Calculated properties

When Co2Cu2Ni3 (#8) is calculated with EAM (force field) (remark: without LO-TO splitting), the top optical phonon is 306 cm⁻¹.